A surface O atom (bonded to Si, and to Hf of the adsorbate; 0.1 Å below the adsorbate-free surface's top heavy atom) beside reacted Hf(OMe)4 (split into C3H9HfO3 (on O) and CH3O (on Si)) on amorphous SiO2 with 4.1 F per nm² (coverage 0.69 per nm²) was studied in r²SCAN on r²SCAN+rVV10 geometries (remark: one small patch, and a learned potential made the glass; the surface is metastable, as it has a lower form; other products may be lower), where its atoms-in-molecules (AIM) charge on O in the ground state equals -1.47 e and its atoms-in-molecules (AIM) charge on O with the core vacancy present and its charge counted equals -0.82 e.